Compound; Symmetry; System; Method; Result; experiment
InGaO3; Cmc21; -0.75% axial strain in the [100] direction; r²SCAN+D3(BJ); calculated minimum vertical band gap 2.346 eV; unstrained InGaO3 (β-Ga2O3 type, C2/m): band gap 3.3 eV (approximate)
LiTl4Br3I2; C2/m; -; HSE; "calculated minimum vertical band gap 3.339 eV; directional harmonic mean hole mass ⟨1/mh*⟩⁻¹ 0.737 m_e; isotropic shear modulus μ (Hill approximation) 5.31 GPa; isotropic Young's modulus in the Voigt–Reuss–Hill (VRH) scheme 13.48 GPa; polycrystalline Poisson's ratio ν (Hill average) 0.269; vL (polycrystal) 1.732 km s⁻¹"; -
In2Al2P3N; Pmm2; -; GGA-PBEsol; calculated minimum vertical band gap 0.557 eV; -
Ra4AsP3H4; R3m; -; HSE; calculated minimum vertical band gap 1.660 eV; -
thortveitite-type Sc2Ge2O7; -; (100)-plane biaxial strain: -1.5%; GGA-PBEsol; calculated minimum vertical band gap 4.438 eV; -
GeSi2; P-3m1; -; ωB97X; calculated minimum vertical band gap 6.161 eV; -
ordered GaP0.2As0.8; I-4m2; -; evGW0@PBEsol; calculated minimum vertical band gap 1.592 eV; GaP0.2As0.8 (alloy, F-43m): band gap 1.67 eV (polycrystal, 1e+17 carriers per cm³, 300 K, direct, electroreflectance)
InBiO3; R-3; -; HSE; calculated minimum vertical band gap 2.845 eV; -